CdSnO2 in P4mm, tetragonal by RPBE+D3 => calculated lowest direct bandgap 1.134 eV
MnP-type PtSi, under +1.5% shear between [001] and [100] by r2SCAN meta-GGA => calculated Eg 0.00 eV [experimental value: unstrained PtSi (B31, Pnma): band gap = 0 eV (a metal, no gap)]
Ga2Al2GeO8 in Cm, monoclinic, -2% axial strain in the [001] direction by DFT (PBEsol) => longest O–X distance (X = first-shell neighbor) 2.054 angstrom, average transverse strain 0.698 %
ZrZn3 in Pm-3m, cubic, at the lattice parameters of TiZn3 by DFT (PBEsol) => elastic stiffness c44 110.3 GPa, ν_VRH 0.321, longitudinal wave velocity of the polycrystalline aggregate 5.722 km s⁻¹, polycrystalline transverse sound velocity 2.938 km s⁻¹, Debye temperature ΘD from the average sound velocity 403.0 K
PdS2 in P-3m1, trigonal, pressurized to 3 GPa by PW91 => mean density of states in a window of roughly ±0.2 eV centred on EF 0.325 states/eV per atom
BaCa3O4 in C2/m, -2.25% biaxial strain in the (010) plane by HSE06@PBE => calculated Eg 4.64 eV
PbRuO3 in Pm-3m, cubic by DFT (PBE) (remark: doubtful) => atomic volume 12.7 Å^3/atom
ordered In0.5Ga0.25Al0.25Sb in P3m1, trigonal, -1.2% isotropic strain within the (0001) plane by DFT (PBEsol) => atomic volume 31.1 Å^3/atom
ordered SnS0.5Se0.5 in Pmm2, orthorhombic, -1.5% axial strain in the [010] direction by r2SCAN+rVV10 => atomic volume 25.5 Å^3/atom
BiInSe2Te in R3m, rhombohedral by DFT-LDA => E_form -0.33 eV atom⁻¹
HfPtSe4 in P2/m, monoclinic, -3% isotropic strain within the (100) plane by PET-OMat-S+D3(BJ) (machine-learned potential) => atomic volume 21.9 Å^3/atom
In4AlSb5 in R3m by PET-OMat-S (machine-learned potential) (remark: without LO-TO splitting) => highest-frequency Γ mode without LO–TO splitting 294 cm⁻¹
Ti3ReS5Se3 in P3m1, trigonal, at the lattice parameters of Mo3ReS5Se3 by vdW-DF-cx => magnetization M 0.00 Bohr magnetons per atom
TiSnO4 in I-4m2 by r2SCAN meta-GGA => calculated lowest direct bandgap 3.057 eV
Sr2HfMnO6 in P4/mmm by DFT (PBEsol) (remark: not the ground state; doubtful) => mean density of states in a window of roughly ±0.2 eV centred on EF 0.208 states/eV per atom, spin polarization P close to the Fermi level 79.09 %
Zr4Nb2CN5 in Pm, monoclinic, -2% isotropic strain within the (100) plane by SevenNet-l3i5 (machine-learned potential) => atomic volume 11.7 Å^3/atom